Computed values

We ran GGA-PBEsol on monoclinic MgSn2 in No. 15 and found that its formation energy from the elements is -0.10 eV atom⁻¹. We ran HSE06 on tetragonal LaHfAs in No. 129 and found that its formation energy from the elements is -1.03 eV atom⁻¹. We ran RPA@r²SCAN on hexagonal ScCu2Ga3 in No. 191 and found that its formation energy from the elements is -0.28 eV atom⁻¹. When rhombohedral ScInSb2Te6 in No. 160 is calculated with rVV10, the formation energy from the elements is -0.39 eV atom⁻¹. When rhombohedral AuScS2 in No. 166 is calculated with GGA-PBEsol, the formation energy from the elements is -1.20 eV atom⁻¹. We ran r²SCAN on monoclinic SnSi3Ge6 in No. 8 and found that its formation energy from the elements is 0.04 eV atom⁻¹. When LiSbTe2 in P4mm is calculated with HSE06, the formation energy from the elements is -0.48 eV atom⁻¹. We ran LDA on orthorhombic PtNiGeSi in No. 25 and found that its formation energy from the elements is -0.40 eV atom⁻¹. When cubic TaMoW2 in No. 225 is calculated with r²SCAN, the formation energy from the elements is -0.07 eV atom⁻¹. When BaNi3Ag2 in P6/mmm is calculated with SCAN (remark: doubtful: it includes the strain energy of another functional's geometry), the formation energy from the elements is 0.19 eV atom⁻¹. When hexagonal RbCuTe in No. 187 is calculated with RPA@r²SCAN, the formation energy from the elements is -0.74 eV atom⁻¹. We ran GGA-PBEsol on NaPH2 in Imm2 and found that its formation energy from the elements is -0.19 eV atom⁻¹.